Computed values

Crystal & Symmetry & Method & Formation energy per atom [eV per atom] \\
\hline
Mo$_{3}$Pt & Pm$\bar{3}$m, cubic & PBEsol & -0.11 \\